Computed values

DFT-r2SCAN gives cobalt rhodium silicide (CoRh3Si8) (Pm-3m) (remark: doubtful) an alloy formation enthalpy from the Fm-3m parent compounds CoSi2 and RhSi2 of -4.566 meV atom⁻¹.

r²SCAN+rVV10 predicts that cobalt rhodium silicide (Co3RhSi8) (Pm-3m) (remark: doubtful: it includes the strain energy of another functional's geometry) has an alloy formation enthalpy from the Fm-3m parent compounds CoSi2 and RhSi2 of 5.891 meV atom⁻¹.